[DFT (r2SCAN)] InGa5P3Sb3 in P1, neutral Sb vacancy (site 3 of 3), 24-atom cell: average outward breathing displacement of the defect's nearest neighbours = -0.106 angstrom, largest host-atom relaxation distance = 0.703 angstrom
[DFT (r2SCAN)] SSe3Sr4 in P2/c, neutral S vacancy (VS), 32-atom supercell: average outward breathing displacement of the defect's nearest neighbours = 0.019 angstrom, largest host-atom relaxation distance = 0.022 angstrom
[DFT (r2SCAN)] AlGaSe3TeZn in P1, neutral Zn-on-Ga antisite (ZnGa), 35-atom supercell: average outward breathing displacement of the defect's nearest neighbours = 0.017 angstrom, largest host-atom relaxation distance = 0.104 angstrom
[DFT (r2SCAN)] GeSi2 in P2/m, neutral Ge vacancy (site 2 of 2), 48-atom cell: average outward breathing displacement of the defect's nearest neighbours = -0.161 angstrom, largest host-atom relaxation distance = 0.268 angstrom
[DFT (r2SCAN)] Ag2Br4Hg in I-42m, neutral Ag vacancy (VAg), 35-atom supercell: average outward breathing displacement of the defect's nearest neighbours = -0.189 angstrom, largest host-atom relaxation distance = 0.225 angstrom
[DFT (r2SCAN)] Nb3SiN in Cmcm, neutral N vacancy, 30-atom cell: average outward breathing displacement of the defect's nearest neighbours = 0.009 angstrom, largest host-atom relaxation distance = 0.166 angstrom
[DFT (r2SCAN)] AgAu2Pd9 in P4/mmm, neutral Pd vacancy (VPd) (site 4 of 4), 24-atom supercell: average outward breathing displacement of the defect's nearest neighbours = -0.033 angstrom, largest host-atom relaxation distance = 0.099 angstrom
[DFT (r2SCAN)] Zr6CoSn2 in P-62m, neutral Zr vacancy (13-fold site), 27-atom cell: average outward breathing displacement of the defect's nearest neighbours = -0.024 angstrom, largest host-atom relaxation distance = 0.191 angstrom